DFT results

rutile HfO₂ was studied in PBEsol0, where its theoretical bandgap energy equals 6.4 eV. Experiment gives HfO2 (phase not stated) a band gap of 5.8 eV (approximate value).
Within r²SCAN+D3(BJ)-ATM, a sheet of ZrTiS6 is found to have a directionally averaged hole effective mass (harmonic mean) of 0.497 m_e and a mixing energy relative to isostructural TiS₃ and ZrS₃ sheets of 17.25 meV per atom.
Within DFT (PBE), a Sn_Y center in YF₃ (Pm3̄m) (1 in 8) is found to have a theoretical largest energy gap near the Fermi level of 3.366 eV and a theoretical E_LUMO − E_HOMO of 0.000 eV.
A sheet of HfSn2Te6 was studied in DFT (PBEsol), where its work function Φ equals 5.2 eV.
Within DFT (PBE), a Ge_N center (site 3 of 4) in Sc₅InN₆ (Cmmm) (1 in 12) is found to have an energy of substitution of 5.8 eV.
The (110) surface of B2 NiAl (Pm-3m) (12.0 Å film) was studied in DFT-LDA, where its surface energy γ equals 1.9 J/m2.
Within r²SCAN+D3(BJ), an I_Te center (site 2 of 2) in ordered ZrS₀.₅SeTe₀.₅ (P3m1) (1 in 8) is found to have a mean density of states in a window of roughly ±0.4 eV centred on E_F of 0.317 states/eV per atom.
Within PET-OMAD-S+D3(BJ) (machine-learned potential), a neutral v_Ca center in Ca₃Ag₃P₂As (P31m) (27-atom cell, from the pure elements) is found to have a defect formation enthalpy ΔH_f of 4.0 eV.
A neutral v_N center in Zr₃CN₂ (I4/mmm) (30-atom cell, from the pure elements) was studied in MACE-MPA-0 (machine-learned potential), where its defect formation enthalpy ΔH_f equals 3.6 eV.
Within PET-MAD-S 1.6 (machine-learned potential), Y₂AlSnGe₂ (C2/m) is found to have a K_0 of 73 GPa.
A Sb_Ge center in ordered Ge₁.₅Si₁.₅N₄ (P31c) (1 in 6) was studied in SevenNet-l3i5 (machine-learned potential), where its energy of substitution equals 2.6 eV.
Within rev-vdW-DF2, a neutral Sc-on-Ge antisite in Sc2Ge2Te5 (P-3m1) (36-atom cell, from the pure elements) (remark: doubtful) is found to have a defect formation enthalpy ΔH_f of -1.9 eV.
Within DFT (r2SCAN), Na2BrCl (P4/mmm) (remark: doubtful: the differences between the cells may be largely numerical noise or rounding) is found to have a ΔE_mix vs. Fm3̄m NaCl and Fm3̄m NaBr of 11.58 meV per atom.
a (100)-oriented ordered W₀.₅Mo₀.₅N surface (Imm2) (8.6 Å film) was studied in DFT (r2SCAN), where its work function Φ equals 4.4 eV.
Within rev-vdW-DF2, a sheet of WMoO6 (Pmc21) (1 layer) is found to have a heat of formation of -2.1 eV atom⁻¹.
A Sb_Se center (site 1 of 2) in ordered GaTe₀.₂₅Se₀.₅S₀.₂₅ (P3m1) (1 in 8) was studied in PBEsol+D3(BJ) (remark: doubtful), where its total spin magnetic moment of the cell equals 0.075 Bohr magnetons and its largest atomic spin magnetic moment equals 0.014 Bohr magnetons.
a (100)-oriented WMo₅ surface (P2/m) (10.8 Å film) was studied in DFT-LDA, where its work function Φ equals 3.8 eV.
Within DFT-LDA, 3R-MoSeS (R3m) is found to have a V/N of 18 Å^3/atom.
The (010) surface of HgPb2Sn (Cm) (3.4 Å film) was studied in DFT (PBEsol), where its theoretical bandgap energy equals 0.0 eV.
Within DFT (PBEsol), Hf₃InN₄ (Pm3̄m) is found to have an a-axis lattice constant of 4.555 Å.
a (010)-oriented MgV₂O₆ surface (C2/m) (3.5 Å film) was studied in DFT (PBEsol), where its surface energy γ equals 0.4 J/m2.
beta-LiPb (Pm3̄m) was studied in PBE+D3 (remark: doubtful: it includes the strain energy of another functional's geometry), where its heat of formation equals -0.3 eV atom⁻¹. Experiment gives it a formation enthalpy of -61.2 kJ/mol (β-brass type, 298 K).
Within DFT (r2SCAN), the (100) surface of O'3-NaNiO2 (C2/m) (10.1 Å film) is found to have a mean nearest-neighbor separation of 1.974 Å, a height difference between the highest and lowest nuclei in the film of 9.401 Å and a closest atom–atom distance of 1.842 Å.
Within DFT (PBEsol), a (001)-oriented MnFe₆ surface (C2/m) (14.4 Å film) (remark: doubtful) is found to have a surface energy γ of 3.8 J/m2.